Computed values

B20 PtAl in P213, no. 198, Au atom occupying a Pt lattice site, 1 in 32; r²SCAN; lattice constant a 4.883 Å; mean distance from the doped site to its 7 nearest neighbours 2.671 Å; change in volume per atom 0.276 %
Ag3 P1 Te4 in Pmn21, no. 31; HSE06; lattice constant a 8.796 Å; lattice constant b 7.643 Å; lattice constant c 7.309 Å; density 5.846 g/cm³; mean distance to the nearest neighbour 2.589 Å; shortest distance between two atoms 2.466 Å